r2SCAN meta-GGA run on PtPd₈As₂ (space group C2/m), (110) surface, 3.8 Å thick film finished: specific surface energy = 1.32 J/m²
DD-r2SCANH run on Fe₂ZrO₅ (space group Cmcm), neutral missing O atom (next to 2 Fe and 2 Zr), 48-atom simulation cell finished: M_tot per cell = 0.000 μ_B, largest local magnetic moment (spin contribution) = 4.084 μ_B
r2SCAN+SOC run on B11 TiAu (space group P4/nmm), Ga at the Ti position, 1 out of 16 finished: substitution energy = 0.75 eV
GGA-PBEsol run on TiCoCu₂ (space group Fmmm) finished: V/N = 11.8 Å^3/atom
DD-r2SCANH run on Mg₂PbMnO₆ (space group R3), neutral missing O atom (site 2 of 2), 40-atom simulation cell finished: theoretical widest band gap in the vicinity of the Fermi level = 1.967 eV, theoretical energy gap between occupied and unoccupied states = 1.967 eV, M_tot per cell = 12 μ_B, largest local magnetic moment (spin contribution) = 2.753 μ_B
PET-OMAD-S (machine-learned potential) run on TiCuSb (space group I4/mmm), (001) surface, 13.4 Å thick film finished: specific surface energy = 0.82 J/m²
GGA-PBEsol run on Ti₃VPdSi₃ (space group Pm) finished: N(E) within ~0.4 eV of EF = 0.882 states/eV per atom
r2SCAN meta-GGA run on WFePt2 (space group I4/mmm), (100) surface, 3.8 Å film finished: N(E) within ~0.2 eV of EF = 0.589 states/eV per atom, degree of spin polarisation around EF = -7.00 %, largest local magnetic moment (spin contribution) = 3.077 μ_B
HSE06 hybrid DFT run on Nb₃WMo₆ (space group P2₁/m), (010) surface, 4.5 Å thick film finished: work function φ = 4.43 eV
DFT-LDA run on Sc3Al2N5 (space group R-3m), O substituting for N (site 3 of 3), 1 in 20 finished: theoretical widest band gap in the vicinity of the Fermi level = 0.458 eV, theoretical energy gap between occupied and unoccupied states = 0.000 eV
r2SCAN meta-GGA run on HfTiGe (space group I4/mmm), neutral Ge-on-Hf antisite, 30-atom cell finished: mean outward NN displacement Δr around the defect = 0.080 Å, largest host-atom relaxation distance = 0.108 Å
DFT-LDA run on YPd₈Ga₄ (space group C2/m), neutral Pd self-interstitial, 26-atom simulation cell finished: N(E) within ~0.4 eV of EF = 0.388 states/eV per atom
r2SCAN+rVV10 run on alpha-PbO2-type tin dioxide, Li at the Sn position, 1 out of 16 (remark: doubtful: it includes the strain energy of another functional's geometry) finished: substitution energy = 6.86 eV
GGA-PBEsol run on CuVO₃ (space group Cm), (010) surface, 7.8 Å thick film finished: ionization potential = 4.96 eV
HSE06 hybrid DFT run on CsRbPtC2 (space group P3m1), (11-20) surface, 11.0 Å film finished: theoretical smallest direct gap = 1.730 eV
DFT-LDA run on RuCu₂Al₆ (space group P-3m1), (10-11) surface, 9.9 Å thick film (remark: doubtful: it includes the strain energy of another functional's geometry) finished: specific surface energy = 1.72 J/m²
r2SCAN meta-GGA run on Sc₅Al₃ (space group P4/mmm), (110) surface, 8.8 Å thick film finished: work function φ = 3.35 eV
r2SCAN meta-GGA run on ordered Hf₀.₅Ti₀.₅VGe (space group Cmcm) finished: N(E) within ~0.4 eV of EF = 0.563 states/eV per atom
optB88-vdW run on ordered HfS₀.₅Se₁.₅ (space group Pmn2₁), 2D sheet, 2 layers thick finished: CBM effective mass = 0.36 m0
MS0 run on In₂Te (space group Cmcm), (010) surface, 19.4 Å thick film (remark: doubtful: it includes the strain energy of another functional's geometry) finished: specific surface energy = 0.32 J/m²
r2SCAN meta-GGA run on Ag4BiSb (space group F-43m), neutral Ag vacancy, 24-atom cell, from the pure elements (remark: doubtful) finished: ΔEf = 0.31 eV
HSE06 hybrid DFT run on CoNiCu₂ (space group R-3m), (11-20) surface, 6.2 Å thick film (remark: doubtful: it includes the strain energy of another functional's geometry) finished: specific surface energy = 1.65 J/m²
r2SCAN+D3(BJ) run on OsOCl₂ (space group Immm), N at the O position, 1 out of 9 finished: N(E) within ~0.4 eV of EF = 0.218 states/eV per atom
BLYP run on ordered Ta₀.₇₅Nb₀.₂₅As₀.₅P₀.₅ (space group Cm) finished: N(E) within ~0.4 eV of EF = 0.219 states/eV per atom
HSE06 hybrid DFT run on Mg4Au3As (space group R-3m), (10-10) surface, 5.3 Å film finished: N(E) within ~0.2 eV of EF = 0.236 states/eV per atom
HSE06 hybrid DFT run on Ba2Au2Al6Si3 (space group I4mm) finished: N(E) within ~0.4 eV of EF = 0.255 states/eV per atom
HSE06 hybrid DFT run on Y₂PdGe (space group Amm2), (010) surface, 7.7 Å thick film finished: theoretical VBM–CBM gap = 0.00 eV
PBEsol+D3(BJ)-ATM run on KNa2P (space group Pmmn) (remark: doubtful: it relaxed to a cell whose proportions differ from the given one's by over 8%) finished: E_f = -0.33 eV per atom
HISS run on YFeF₆ (space group C2/m), (100) surface, 13.1 Å thick film (remark: doubtful: it includes the strain energy of another functional's geometry) finished: specific surface energy = 1.04 J/m²
r2SCAN meta-GGA run on IrNi₃ (space group P4/mmm), (110) surface, 11.0 Å thick film finished: N(E) within ~0.2 eV of EF = 1.295 states/eV per atom, degree of spin polarisation around EF = -47.51 %, largest local magnetic moment (spin contribution) = 1.010 μ_B
PET-MAD-S 1.6 (machine-learned potential) run on Ba2GeNAs (space group P21/m), (010) surface, 10.4 Å film finished: specific surface energy = 0.46 J/m²
r2SCAN meta-GGA run on TaSn2 (space group Fddd), (100) surface, 5.6 Å film finished: N(E) within ~0.2 eV of EF = 0.601 states/eV per atom